Q: What does r²SCAN give for a (1 1 0)-oriented surface of indium titanium oxide (In2Ti2O7) [C2/m] (15.6 Å film)?
A: The theoretical band gap is 3.39 eV.